Computed values

bixbyite indium oxide (Ia-3), Ni-on-In substitution, charge -1, spin 1, on the In site with 6 O at a mean 2.18 Å, about S6 symmetry, nucleus: In with 6 O at 2.17 to 2.19 Å, 5.08 Å from the atom with the most spin, mean of 6 alike by PBEsol on HSE06 geometries -> e²Qq/h of ¹¹⁵In 146 MHz, spin-up minus spin-down electron count in the atom's Voronoi cell -0.001 electrons
InGaZnO4 (IGZO) (P2/m), vacancy on the In sublattice, Ga and Zn ordered in rows, charge -2, spin 1/2, on the In site with 6 O at a mean 2.19 Å, about Cs symmetry, nucleus: In with 6 O at 2.13 to 2.23 Å, 5.07 Å from the atom with the most spin, mean of 2 alike by r2SCAN on HSE06 geometries (remark: the sign means little, as η is near 1) -> e²Qq/h of ¹¹⁵In 145 MHz